| Compound | Case | Method | Remark | Molecular adsorption energy (negative if bound) [eV] |
|---|---|---|---|---|
| amorphous SiO2 with 4.1 Si-CH3 per nm² | aniline adsorbed, 1.45 nm² cell | ωB97M-V//r²SCAN+rVV10 | not checked against measurements; one patch of a glass that a learned potential made; the slab may have a lower form | -0.92 |
| pristine Ru(0001) | bis(ethylcyclopentadienyl)ruthenium adsorbed on a full inhibitor layer of ethanol (bound by EtOH → C2H5O* + ½ H2; 5.7 per nm²), less one molecule per cell,, lateral cell area: 1.57 nm² | r²SCAN+rVV10 | not checked against measurements | -0.71 |
| amorphous Si₃N₄ with 4.3×10¹⁴ cm⁻² NH₂ and 4.3×10¹⁴ cm⁻² NH | Mo(CO)6 adsorbed on a full inhibitor layer of 1,2,4-triazole (bound by triazole + NH2* → C2H2N3* + NH3; 3.4 per nm²), lateral cell area: 1.16 nm² | ωB97M-V//r²SCAN+rVV10 | not checked against measurements; one patch of a glass that a learned potential made; the slab has a lower form | -0.75 |
| amorphous Al₂O₃ with 7.2 OH per 100 Å² of surface | MoO2Cl2 adsorbed on a full inhibitor layer of hexamethyldisilazane (bound by SiMe3(NHSiMe3) + H* → SiC3H9* + SiC3H11N; 2.7 per nm²), lateral cell area: 1.11 nm² | ωB97M-V//r²SCAN+rVV10 | not checked against measurements; one patch of a glass that a learned potential made; the slab has a lower form | -0.62 |
| amorphous HfO₂ with 6.7 OH per 100 Å² of surface | PCl3 adsorbed, lateral cell area: 1.19 nm² | optB88-vdW//r²SCAN+rVV10 | not checked against measurements; one patch of a glass that a learned potential made | -0.87 |
| pristine W(110) | Hf(NO3)4 adsorbed on a full inhibitor layer of butanethiol (bound by BuSH → C4H9* + S* + ½ H2; 2.7 per nm²), lateral cell area: 1.48 nm² | rev-vdW-DF2//r²SCAN+rVV10 | not checked against measurements; its electronic state is in doubt; the adsorbed precursor is ionized, so this holds only at about one per cell | -0.90 |
| pristine Mo(110) | MoCl5 adsorbed on a full inhibitor layer of butanoic acid (bound by nPrCOOH → C4H7O* + O* + ½ H2; 3.9 per nm²), lateral cell area: 1.54 nm² | rev-vdW-DF2//r²SCAN+rVV10 | not checked against measurements; the adsorbed precursor is ionized, so this holds only at about one per cell | -1.00 |
| TiN(100) (clean surface) | (2,4-dimethylpentadienyl)(ethylcyclopentadienyl)ruthenium adsorbed on a full inhibitor layer of pyridine (bound by pyridine → C5H4N* + ½ H2; 4.5 per nm²), lateral cell area: 1.78 nm² | rev-vdW-DF2//r²SCAN+rVV10 | not checked against measurements | -0.55 |
| pristine Cu(111) | tricarbonyl(trimethylenemethane)ruthenium adsorbed on a full inhibitor layer of CF3COOH (bound by CF3COOH → C2O2F3* + ½ H2; 6.1 per nm²), lateral cell area: 1.48 nm² | r²SCAN+rVV10 | not checked against measurements | -0.34 |
| amorphous Ta2O5 with 4.7 OH per nm² | tetraisopropoxohafnium adsorbed, 1.27 nm² cell | rev-vdW-DF2//r²SCAN+rVV10 | not checked against measurements; one patch of a glass that a learned potential made; the adsorbed molecule has a nearly broken bond; the slab has a lower form | -2.37 |